First-principles data

Fe2Si (P-3m1), Nb substituting for Fe (next to 2 Fe and 6 Si), 1 in 24 | DFT (PBEsol) | density of states within about 0.4 eV of the Fermi level: 0.731 states/eV per atom | spin polarisation near the Fermi level: 10.90 % | net spin moment of the cell: 25.05 μB | largest spin moment on one atom: 2.564 μB
awaruite (Ni$_3$Fe) | PBEsol+DMFT | largest lasting moment of a d shell in the paramagnet: 2.563 μB | largest instantaneous moment of a d shell: 2.774 μB
CoNi3 (Imm2), (100) surface, 3.7 Å film | DFT (PBEsol) | largest spin moment on one atom: 1.975 μB
(001) La$_2$GaN$_3$ surface (C2/c, No. 15), 11.9 Å thick film | HSE06 hybrid DFT | electron affinity: 1.87 eV
MgCd$_2$SeTe$_2$ (P3m1, No. 156), neutral Mg vacancy ($\mathrm{V_{Mg}}$) (next to 3 Se and 1 Te), 36 atoms/cell | r2SCAN meta-GGA | mean outward shift of the defect site's first shell of neighbours: 0.053 Å | largest shift of a host atom: 0.369 Å
Ge$_7$Si (Pm, No. 6) | r2SCAN meta-GGA | lattice constant a: 6.559 Å | lattice constant b: 3.977 Å | lattice constant c: 6.870 Å
In$_9$Ga$_2$Sn (Pmmm, No. 47), neutral Ga vacancy ($\mathrm{V_{Ga}}$), 24 atoms/cell | r2SCAN+SOC | density of states within about 0.4 eV of the Fermi level: 0.433 states/eV per atom
Ta$_2$WV$_3$C$_6$ (C2/m, No. 12), neutral Ta vacancy ($\mathrm{Vac_{Ta}}$), 24 atoms per supercell, pure elements as reference | BLYP (remark: doubtful: it includes the strain energy of another functional's geometry) | defect formation energy: 2.79 eV
U2Ni2In (P4/mbm), (100) surface, 3.7 Å film | DFT-LDA | density of states within about 0.2 eV of the Fermi level: 2.326 states/eV per atom | spin polarisation near the Fermi level: 45.14 % | largest spin moment on one atom: 1.152 μB
(111) Sr$_2$Ca$_6$Ir surface (Fm$\bar{3}$m, No. 225), 13.0 Å thick film | optB88-vdW | work function: 1.57 eV
(100) EuPdGe$_3$ surface (I4mm, No. 107), 8.9 Å thick film | HISS | net moment: 1.40 μB/atom
(110) TaMn$_2$Ge surface (Fm$\bar{3}$m, No. 225), 10.4 Å thick film | HSE06 hybrid DFT | net moment: 1.48 μB/atom
RbO2F2 (C2/m), (100) surface, 10.0 Å film | r2SCAN meta-GGA (remark: doubtful: it includes the strain energy of another functional's geometry) | surface energy: 0.07 J/m2
Mg$_2$ZnO$_3$, (001)-oriented slab, ~13 Å slab cut parallel to {100} of the cubic parent structure, with Cu occupying the outermost Zn sites | BLYP | theoretical band gap: 0.00 eV
SrRhPdP2 (I-4m2) | OFR2 | density of states within about 0.2 eV of the Fermi level: 0.642 states/eV per atom
CoAlSi (F-43m), neutral Al-on-Si antisite, 24-atom cell, from the pure elements | rev-vdW-DF2 (remark: doubtful: it includes the strain energy of another functional's geometry) | defect formation energy: 0.39 eV
Rh$_3$Cu (R$\bar{3}$m, No. 166) | MACE-MPA-0 (machine-learned potential) | energy of formation: 0.03 eV/atom
(010) Hg$_2$Zn$_3$Se$_4$Te surface (R3m, No. 160), 4.2 Å thick film | HSE03 | theoretical smallest direct gap: 2.314 eV
Zr$_2$TiMo$_3$N$_6$ (P312, No. 149), neutral Ti antisite on the Mo site ($\mathrm{Ti_{Mo}}$) (site 1 of 3), 36 atoms per supercell, pure elements as reference | DFT (PBEsol) | defect formation energy: -2.11 eV
(100) MnFe$_2$Ga surface (Immm, No. 71), 8.8 Å thick film | DFT (PBEsol) | net moment: 1.69 μB/atom
InSn$_2$, (001)-oriented slab, ~7 Å thick, outermost Sn replaced by Si | sX-LDA | theoretical band gap: 0.00 eV
(010) LaAsS surface (Pnma, No. 62), 7.9 Å thick film | PET-OMat-S (machine-learned potential) | surface energy: 0.80 J/m2
(100) Fe$_2$Pd$_8$Ag surface (C2/m, No. 12), 13.2 Å thick film | HSE06 hybrid DFT | theoretical band gap: 0.00 eV
NbGe2 (P6422), W substituting for Nb, 1 in 9 | DFT-LDA (remark: doubtful: it includes the strain energy of another functional's geometry) | substitution energy: 1.36 eV